Computed values

Ga3Zr4Hf2N3 (P1)
functional: DFT-LDA
remark: doubtful: it includes the strain energy of another functional's geometry
energy of mixing from Hf2GaN and Zr2GaN in the R3m structure: -0.596 meV/atom